DFT results

formula & system & theory & result \\
\hline
the gas-phase protolysis Al(CH3O)(CH3)2 + CH3OH → Al(CH3O)2(CH3) + CH4 & - & ωB97X-D3(BJ) & Al-O distance (new bond in the first product) 1.70 Å; Al-O Mayer bond order (new bond in the first product) 1.14; Hirshfeld charge on the Al in the first product 0.66 e; H-C distance (new bond in the second product) 1.10 Å; H-C Mayer bond order (new bond in the second product) 1.00 \\
an intermediate of the gas-phase ligand exchange Rh(C2H4)2(acac) + AlCl3 → Rh(C2H4)2Cl + Al(acac)Cl2 & singlet, with both the old and the new bonds; acac: acetylacetonate & ωB97X-D3(BJ) & Al-O distance (bond that the reaction forms) 1.88 Å; Al-O Mayer bond order (bond that the reaction forms) 1.18 \\